(001) LaRhBi2 surface [P4/nmm] by r2SCAN+rVV10 => surface energy per unit area 0.90 J/m²
CdGeN2 [Pna21], (210) surface by r2SCAN => surface energy per unit area 1.58 J/m²
FeGe2 [I4/mcm], (312) surface by r2SCAN => surface energy per unit area 1.23 J/m²
dimorphite (As4S3) [Pnma], (021) surface by r2SCAN+rVV10 => surface energy per unit area 0.17 J/m²
(0001) Er2Fe3Al surface [R-3m] by r2SCAN => surface energy per unit area 1.67 J/m²
(211) SrDy2O4 surface [Fd-3m] by r2SCAN (remark: may be polar) => surface energy per unit area 1.41 J/m²
(010) RbLiZn3O4 surface [Cm] by r2SCAN => surface energy per unit area 0.94 J/m²
ScTaGe [P4/nmm], (001) surface by r2SCAN => surface energy per unit area 1.12 J/m²
(100) Fe13Co3 surface [P4/mmm] by r2SCAN => surface energy per unit area 2.65 J/m²
(100) Mn6FeCo5 surface [Immm] by r2SCAN => surface energy per unit area 2.37 J/m²
Hf2Co [I4/mcm], (312) surface by r2SCAN => surface energy per unit area 2.14 J/m²
(210) Sc2Ni surface [Fd-3m], no spin by r2SCAN+rVV10 => surface energy per unit area 1.75 J/m²
(011) MnFeCo6 surface [Amm2] by r2SCAN => surface energy per unit area 2.62 J/m²
(110) Cs3BAsP surface [Cc] by r2SCAN => surface energy per unit area 0.20 J/m²
Mn4RuAl5 [P4/m], (210) surface by r2SCAN => surface energy per unit area 1.81 J/m²
(110) Na3LaO3 surface [Pm-3m] by r2SCAN => surface energy per unit area 0.74 J/m²